DFT results

Q: What does r²SCAN+rVV10 give for monoclinic CsKNb2Se6 (space group Cm)?
A: The theoretical density is 4.79 g/cm3, the formation energy with respect to competing phases is 20 meV/atom and the cohesive energy (E_coh) is 4.27 eV/atom.